## Mo-O acid hydrolysis TS with H$_{3}$O⁺ in water, MoO$_{2}$(OH)-OMoO$_{2}$OH cluster model of MoO$_{3}$, 1 further explicit water, etchant at 1 mol/L, hydrolysis; at this point: Mo-O breaks and H transfer
ωB97M-V/SMD//B3LYP-D4 results
Mo-O Wiberg bond order (bond to the leaving group): 0.21
intrinsic atomic orbital charge on the central Mo: 1.93 e
intrinsic atomic orbital charge on the leaving O: -0.69 e